DFT results

formula	symmetry	method	frequency of the strongest IR mode [cm^-1]	integrated molar absorption coefficient of the strongest IR band [km/mol]	combined IR intensity of all vibrational modes [km/mol]	largest ωLO among the polar modes [cm^-1]
indium aluminum antimonide (In3AlSb4)	P-43m, No. 215	r²SCAN+rVV10 and r²SCAN	176	601	1187	300
magnesium cobalt manganese oxide (Mg14CoMnO16)	P4/mmm, No. 123	r²SCAN+U and HSE06	390	8503	19327	705
CaHfTeO6	P-31c, No. 163	r2SCAN	455	2289	6541	725
MnNbO3	P-1	r²SCAN+U and HSE06	478	1183	4689	757
indium aluminum antimonide (InAlSb2)	P-4m2, No. 115	r²SCAN+rVV10 and r²SCAN	299	372	699	322
Ag4CdGe2S7	Cc	r2SCAN	235	322	3389	423
neodymium indium sulfide (Nd3InS6)	Pnnm, No. 58	r2SCAN	195	1204	5281	388
CaMn(PO4)2	P-3	r²SCAN+U and HSE06	948	6802	12833	1189